Within r²SCAN, Cl at an interstitial site in a-In2O3 (charge -1, as a chloride ion, with Cl bonded to In at 2.58 Å, In at 2.60 Å, In at 2.96 Å) (remark: a learned potential made the glass) is found to have a largest harmonic vibrational wavenumber with only the defect atoms free to move of 284 cm-1 and a Bader effective charge of that Cl of -0.70 e. The reaction Zn* + TaCl5(g) → [1 Ta in Zn's place, with 3 Cl adsorbed]* + ZnCl2(g) at a top Zn atom (originally bonded to 3 O) on clean w-ZnO(10-10) (periodic surface cell, 1.34 nm² in area) was studied in rev-vdW-DF2//r2SCAN+rVV10 (remark: not checked against measurements), where its reaction energy of the conversion equals -3.71 eV. the reaction C2* → 2 C* on Al-terminated θ-CuAl2(001) was studied in rev-vdW-DF2 (remark: the saddle has no imaginary mode on a rigid slab), where its transition-state C–C bond length for the bond being broken equals 2.27 Å, its q_ads(TS), net Bader charge equals -4.13 e and its E_ZPE(TS) − E_ZPE(IS) equals -0.07 eV. Within r2SCAN+rVV10, the reaction aniline → NHPh* + H* (by N-H scission) on amorphous InGaZnO4 with 6.9 OH per nm² (1.16 nm² cell) (remark: one patch of a glass that a learned potential made; the slab has a lower form) is found to have a H–O bond length of the newly formed bond in the product of 0.97 Å and a N–Ga bond length of the newly formed bond in the product of 1.89 Å. Ti on C's site in C (space group Fd-3m) (in the growth that favours it most, with chemical potentials relative to the elements of -2.09 eV for Ti and 0.12 eV for C) was studied in r2SCAN with HSE06 band edges (remark: not converged with the cell's size; not checked against measurements), where its defect formation energy of the +1 charge state for E_F at the valence band edge equals 10.81 eV, its defect formation energy of the 0 charge state for E_F at the valence band edge equals 11.12 eV, its defect formation energy of the -1 charge state for E_F at the valence band edge equals 15.36 eV, its defect formation energy of the -2 charge state for E_F at the valence band edge equals 21.33 eV and its ΔH_f (E_F = E_VBM + E_g/2) equals 11.12 eV. Within r2SCAN+rVV10, Sb_5/TiN(111)-Ti (clean surface, Ti-terminated) (unreacted adsorbed state) (remark: this method missed its lab check; a larger cell may hold a lower, longer shape; the program warned about an electronic state; the slab's magnetism may be an artefact; the heaped form may be barely stable, or a saddle) is found to have an energy of the heaped or upright form less the flat-lying form of 4.98 eV. RuO4 adsorbed on a full inhibitor layer of 2,2,6,6-tetramethyl-3,5-heptanedione (enol) (bound by Hthd → C11H19O2* + ½ H2; 1.3 per nm²) on clean Cu(111) (in-plane cell area 1.48 nm², pressure of the gas 10 Pa) was studied in transition-state theory on optB88-vdW//r2SCAN+rVV10 (remark: not checked against measurements; the inhibitors move aside, over an unknown barrier; with estimated vibrations), where its log10 θ_mol,eq (fractional, non-reactive) at 250 °C equals 0.0. polar orthorhombic Hf0.5Zr0.5O2 (space group 29) with a cation-site Ti fraction of 9.38% (all stresses relaxed to zero, one SQS model Zr15Hf14Ti3O64, homogeneous (not domain-wall) switching with polar and spacer layers swapped) was studied in PBEsol (remark: not checked against measurements; another path to the same state is lower), where its barrier height for polarization switching equals 65.2 meV per formula unit. Within HSE06+rVV10 on r2SCAN+rVV10 geometries, one yttrium atom on an unsupported, defect-free monolayer of 1T-PtS2 (adatom binding site, substrate supercell of 48 atoms) is found to have an E_HOMO − E_vac (atom side) of -5.27 eV and a lowest unoccupied molecular orbital (LUMO) energy with respect to the vacuum on the atom's side of the sheet of -4.20 eV. O in an interstitial position in beta-trisilicon tetranitride (energetically preferred configuration in each charge state) was studied in r²SCAN (remark: the supercell may bias an open shell's anisotropy; not checked against measurements), where its lowest principal value of the defect elastic dipole, q = +1, Fermi energy at the valence-band maximum (expansion positive) equals 6.6 eV, its middle of the three eigenvalues of the elastic dipole P, charge state q = +1, Fermi level pinned at the VBM, P > 0 for expansion equals 15.4 eV and its highest principal component of the elastic dipole tensor, P_max (charge state +1, Fermi level at the valence band maximum, positive for expansion of the host) equals 25.8 eV. Within RPBE + defect scattering theory, a W-on-Cu substitution in AlCu (space group C2/m, monoclinic) (2a sublattice of Cu, cell setting with β = 125°) (remark: not checked against measurements) is found to have a direction-averaged residual resistivity per atomic percent in the dilute limit of 32.1 μΩ cm per at.%. Within ωB97M-V/SMD//B3LYP-D4, the fifth transition state in the aqueous cleavage of the Si-N bond of Si(NH2)F2-NHSiH3 (a cluster model of silicon nitride) by HF with H3O⁺ (3 further explicit waters, etchant at 1 mol/L, its parts already together, associative path; at this point: Si-N breaks) is found to have a WBI of the Si–N bond to the leaving group of 0.04, a charge of the central Si in Knizia's intrinsic atomic orbital scheme of 2.01 e and an IAO atomic charge on the departing N atom of -1.02 e. Within ωB97M-V//ωB97X-D3(BJ), dissociative attachment (e + Ga(SH) → SH⁻ + Ga, gas phase) (remark: not checked against measurements) is found to have a thermochemical threshold at 0 K of 1.27 eV. An O atom (bonded to 4 In at 2.18 to 2.25 Å) in amorphous oxide of In and Zn in the atomic ratio 1:3 (defect-free quenched configuration #3) was studied in HSE06 on r2SCAN geometries (remark: such values missed their lab check; a learned potential made the glass), where its nuclear quadrupole coupling constant C_Q of ¹⁷O equals -2.25 MHz. F occupying the oxygen site in amorphous 1:1:4 In-Ga-Zn oxide (O site originally coordinated by two Ga (1.85, 1.85 Å) and one Zn (1.92 Å), Fermi level at the CBM, referenced to ½F2 and ½O2) was studied in r²SCAN (remark: a learned potential made the glass; not checked against measurements; one site in one model), where its formation energy of the defect in the +1 charge state equals -0.57 eV. AlN (aluminium nitride) (space group P63mc, hexagonal) (wurtzite, equibiaxial tensile strain in the (11-20) plane, out-of-plane stress relaxed) was studied in r²SCAN, where its out-of-plane strain at 0.8% biaxial strain equals -0.5 %, its out-of-plane strain at 2% biaxial strain equals -1.0 %, its out-of-plane strain at 4% biaxial strain equals -1.8 %, its out-of-plane strain at 6% biaxial strain equals -2.4 %, its out-of-plane strain at 8% biaxial strain equals -2.9 % and its out-of-plane strain at 10% biaxial strain equals -3.2 %.